| Formula | Theory | Energy of formation relative to the atom in the silicon crystal [eV] |
|---|---|---|
| Ge hopping along O-Si⁴⁺-O at a rough Si(001)/SiO2 interface (around 8: Si-O-Si 128° and 133°) | HSE06 | 2.69 |